DFT results

Task: estimate the r2SCAN result for ordered Cr2In0.5Ga0.5 (space group P4/nmm) (remark: doubtful).
Answer: computed band gap 0.00 eV

Task: estimate the r2SCAN result for Sn1 Te4 Y4 (space group C2/m).
Answer: volume 33.2 Å³/atom

Task: estimate the PBEsol+DMFT result for L12 CrPd3 (space group Pm-3m).
Answer: largest lasting moment of a d shell in the paramagnet 4.287 μB and largest instantaneous moment of a d shell 4.383 μB

Q: What does HSE06 give for Ca1 O6 Ru1 Sr2 (space group I4/m)?
A: The formation energy is -2.16 eV/atom.

Task: estimate the PBEsol result for Hf1 Zn1 Zr4 (space group P4/mmm) (under biaxial strain of +0.75% in the (100) plane).
Answer: volume 20.9 Å³/atom

Q: What does mTASK give for Cs1 Na2 O1 Se3 Ta1 (space group Cm) (1 GPa)?
A: The hole mass (harmonic mean over directions) is 1.433 m_e.

Q: What does rev-vdW-DF2 give for Al1 Ga7 S3 Se5 (space group P3m1)?
A: The computed smallest direct gap is 1.030 eV.

Task: estimate the rVV10 result for C4H12F4O2Se2Sn2 (space group P-1) (-2.4% uniaxial strain parallel to [100]).
Answer: volume 11.8 Å³/atom

Task: estimate the optB86b-vdW result for Zr2FeZn3 (space group P63/mmc).
Answer: net magnetic moment 0.14 μB/atom

Task: estimate the MACE-MPA-0+D3(BJ) (machine-learned potential) result for Ge1 Mg1 O4 Zn1 (space group Cm) (remark: without LO-TO splitting).
Answer: highest zone-center phonon frequency 701 cm-1

Q: What does PBEsol give for Co1 F8 Mg2 Zn1 (space group P-1)?
A: The largest spin moment on one atom is 2.552 μB.

Q: What does rMS-RPBEl give for Pt2 S2 Se1 Te1 (space group P2_1/m) (0.5 GPa)?
A: The density of states within about 0.4 eV of the Fermi level is 0.207 states/eV per atom.

Task: estimate the r2SCAN result for Al2 V3 (space group P4/mbm) (10 GPa).
Answer: lattice constant a 6.524 Å, lattice constant c 3.158 Å, density 5.109 g/cm³, mean distance to the nearest neighbour 2.439 Å and mean distance from the V site to its first shell of neighbours 2.678 Å

Q: What does r2SCAN give for Zr3Pt4P4 (space group I-42m)?
A: The computed band gap is 0.85 eV.

Q: What does r2SCAN give for Br3 K1 Yb1 (space group Pm-3m) (biaxially strained by +1.5% in the (111) plane, cell otherwise fixed) (remark: 4f levels left out)?
A: The energy relative to the unstrained cell is 2.519 meV/atom and the mean in-plane stress, positive in tension is 0.785 GPa.

Task: estimate the MS0 result for Au2 Mg1 S2 Se2 Si1 (space group C2).
Answer: mean electron effective mass 0.61 m_e